Computed values

| compound | symmetry | system | theory | remark | stress along the uniaxial loading direction (positive for tension) [GPa] |
|---|---|---|---|---|---|
| SrCa3Hg2Sn2 | P-4m2, tetragonal | -1.5% uniaxial strain along [001] | PBE | - | -1.002 |
| Mg3ZnO4 | R-3m, rhombohedral | +1% uniaxial strain along [0001], other dimensions held | PBE | doubtful | 3.519 |
| beta-quartz silica | - | +4.5% uniaxial strain along [1-100], other dimensions held | r2SCAN | - | 9.548 |
| Cu2ZrP2 | P-3m1, trigonal | +2.4% uniaxial strain along [0001], other dimensions held | PBEsol | doubtful | 5.818 |
| willemite-II silicon nitride | - | +2.4% uniaxial strain along [111], other dimensions held | PBE | - | 12.06 |
| hexagonal gallium nitride | - | -1.5% uniaxial strain along [0001], other dimensions held | PBEsol | doubtful | -5.714 |
| Ga6SbBi5 | Cm, monoclinic | -3% uniaxial strain along [010] | BLYP | - | -1.426 |
| BaSrHf2O6 | Pmm2, orthorhombic | +3.6% uniaxial strain along [001], other dimensions held | PBE | - | 7.936 |